DFT results

BaZnBO3F (space group P-6) (carriers: both) was studied in hybrid DFT (HSE06), where its N_v*K* for holes (HSE06) equals 1.5, its assured HSE06 complexity factor for holes equals 1.5 and its minimum same-k energy spacing between the topmost valence band and the next near the valence band maximum in HSE06 equals 0.61 eV.
Ga3PSe3 (space group R3m) was studied in hybrid DFT (HSE06), where its N_v*K* for holes (HSE06) equals 2.8, its HSE06 hole effective mass along the lightest direction equals 0.17 m0, its HSE06 hole effective mass along the heaviest direction equals 1.63 m0, its minimum same-k energy spacing between the topmost valence band and the next near the valence band maximum in HSE06 equals 0.26 eV, its assured HSE06 complexity factor for holes equals 1.7 and its assured hole density-of-states effective mass (HSE06) equals 0.75 m0.